## wurtzite AlN (space group P63mc), Os on Al's site, charge -2, spin 3/2, about C3v symmetry, nucleus: Al with 4 N at 1.83 to 1.92 Å, 3.09 Å from the atom with the most spin, mean of 6 alike
PBEsol on HSE06 geometries results
²⁷Al CQ: -6.32 MHz
atomic spin population (Voronoi partitioning): 0.036 electrons